Simulation summary

Task: estimate the SCAN+rVV10 result for a neutral Sb vacancy (site 4 of 6) in In3Ga4AsSb6 (Cm) (42-atom cell).
Answer: theoretical energy gap between occupied and unoccupied states 0.000 eV

Q: What does HSE06 hybrid DFT give for a Cd_Bi center (site 1 of 3) in pavonite (AgBi3S5) (1 in 18) (remark: doubtful: it includes the strain energy of another functional's geometry)?
A: The ΔE_sub is 0.21 eV.

Task: estimate the HSE06 hybrid DFT result for a (1 1 0)-oriented Rh3CoGa4 surface (P4/mmm) (6.3 Å film).
Answer: net magnetization 0.18 Bohr magnetons per atom

Task: estimate the r2SCAN+D4 result for a (11-20)-oriented sodium peroxide surface (P6_3/mmc) (9.2 Å film).
Answer: VBM depth below vacuum 3.38 eV

Task: estimate the LMBJ result for a Cd_Bi center in bismuth oxyselenide (I4/mmm) (1 in 10) (remark: doubtful).
Answer: net magnetic moment of the simulation cell (spin only) 1 μB

Task: estimate the HSEsol result for TiMoGe4 (C2/m).
Answer: electronic DOS in a window of about ±0.4 eV centered on the Fermi energy 0.275 states/eV per atom

Q: What does N12 give for an Au_Rh center in ZrRhPdNi (Pmmm) (1 in 8)?
A: The electronic DOS in a window of about ±0.4 eV centered on the Fermi energy is 0.766 states/eV per atom and the max. atomic spin moment m_s is 0.000 μB.

Q: What does r2SCAN meta-GGA give for a neutral N interstitial in CaCu4In (F-43m) (24-atom cell)?
A: The electronic DOS in a window of about ±0.4 eV centered on the Fermi energy is 0.375 states/eV per atom.

Task: estimate the DFT (PBEsol) result for a (0 0 1)-oriented BaPdGe surface (P2_13) (13.5 Å film).
Answer: theoretical E_g 0.00 eV

Task: estimate the r2SCAN meta-GGA result for a (10-10)-oriented ScZrIn surface (P6_3/mmc) (8.6 Å film) (remark: doubtful: the cells may differ in a second way, such as a distortion that only some of them made, so their differences needn't come from the stated change).
Answer: electronic DOS in a window of about ±0.2 eV centered on the Fermi energy 1.109 states/eV per atom

Q: What does PET-OMAD-S (machine-learned potential) give for a Ti_Hf (q = 0) center in Hf2Ti4In2C (I4/mmm) (36-atom cell, from the pure elements) (remark: doubtful: it relaxed to a cell whose proportions differ from the given one's by over 8%)?
A: The E_form is -0.03 eV.

Q: What does HISS+SOC give for a (11-20)-cut slab of CdInSbSe (about 9 Å thick (on the ordered crystal's own axes), with P for the outermost Sb)?
A: The VBM depth below vacuum is 5.89 eV.

Q: What does DFT (PBEsol) give for a (10-11)-cut slab of aluminum (about 11 Å thick, with Co for the outermost Al)?
A: The electronic DOS in a window of about ±0.2 eV centered on the Fermi energy is 0.486 states/eV per atom.

Q: What does HSEsol give for a (10-10)-oriented Y3NiCu2Al3 surface (P-62m) (18.0 Å film)?
A: The electronic DOS in a window of about ±0.2 eV centered on the Fermi energy is 0.626 states/eV per atom.

Q: What does r2SCAN meta-GGA give for Nb3Mo3CN5 (P3m1)?
A: The lattice parameter a is 2.948 Å and the c-axis length is 16.55 Å.

Task: estimate the r2SCAN meta-GGA result for BaSrZrS2Te2 (Cmcm) (remark: doubtful: the gap is so narrow that the bands may be inverted).
Answer: electron band mass 0.29 m_0